Computed values

We ran DFT-r2SCAN on CdGeP2 [Pna21] and found that its average effective mass of the heavier carrier is 0.41 m₀.
When Nb₂ScB₆ [P6/mmm] is calculated with DFT-r2SCAN, the electrical resistivity due to phonon scattering at 300 K in the direction of highest conductivity, calculated with r²SCAN is 8.09 micro-ohm cm, the ρ_max/ρ_min over crystal directions in r2SCAN is 1.68, the electrical resistivity due to phonon scattering at 77 K, calculated with Ziman's formula and the r2SCAN functional is 0.52 micro-ohm cm, the temperature coefficient of the phonon-limited resistivity at 300 K in r2SCAN is 0.497 % per K, the τ_Drude (300 K, r2SCAN) is 16.7 fs and the plasma energy ħω_p (r2SCAN) is 5.60 eV.
When Pt₃Zn₂O₈ [C2/m] is calculated with DFT-r2SCAN, the mean atomic volume is 12 Å3/atom.
When Tc₂NbGe [Cmcm] is calculated with DFT-r2SCAN, the electrical resistivity due to phonon scattering at 300 K in the direction of highest conductivity, calculated with r²SCAN is 26.52 micro-ohm cm.
When PaCsF₆ [R3̄] is calculated with r2SCAN+rVV10, the mean atomic volume is 18 Å3/atom.
When Li2MgSi [F-43m] is calculated with DFT-r2SCAN, the mean atomic volume is 16 Å3/atom.
We ran a constant relaxation time in r2SCAN on Si₅H₃Cl [P3] (temperature: 300, doping: 20) and found that its CRTA Seebeck coefficient α at an n-type carrier density of 10²⁰ cm⁻³ and 300 K is -212 uV/K and its Seebeck coefficient at 300 K and a hole concentration of 10²⁰ cm⁻³ in the constant relaxation time approximation is 165 uV/K.
When PtBiS [P2₁3] is calculated with DFT-r2SCAN, the total magnetic moment per atom is 0.0 Bohr magnetons per atom.
We ran DFT-r2SCAN on KCuThTe3 [Cmcm] and found that its total magnetic moment per atom is 0.0 Bohr magnetons per atom.
When CuHoS₂ [P3m1] (temperature: 300, carriers: holes, doping: 19) is calculated with perturbation theory (PBEsol), the ε∞ used in AMSET is 9.1.
When MAX-phase AlTi₂N is calculated with DFT-r2SCAN, the electrical resistivity due to phonon scattering at 300 K in the direction of highest conductivity, calculated with r²SCAN is 16.02 micro-ohm cm.
When Pb₂Au [I4/mcm] is calculated with PBEsol with the coupling to phonons, the linear specific heat coefficient is 3.80 mJ/(mol K²).
We ran DFT-r2SCAN on cesium molybdate (Cs₂MoO₄) [Fd3̄m] and found that its total magnetic moment per atom is 0.0 Bohr magnetons per atom.
When MgBe2Cl6 [C2] is calculated with r2SCAN+rVV10, the calculated band gap is 6.5 eV.
When InNaI₂ [R3̄m] is calculated with r2SCAN+rVV10, the orientation-averaged dn/dp is 50.29 10⁻³ per GPa, the max. stress optical coefficient (SOC) is 84.01 per TPa, the highest AO figure of merit for longitudinal acoustic waves is 105.8 10⁻¹⁵ s³/kg and the maximum n⁷p²/(ρv) for Brillouin scattering is 1327 10⁻⁹ m² s/kg.
When Li₃NaN [P3̄m1] is calculated with r2SCAN+rVV10, the ΔEf is -0.3 eV atom⁻¹.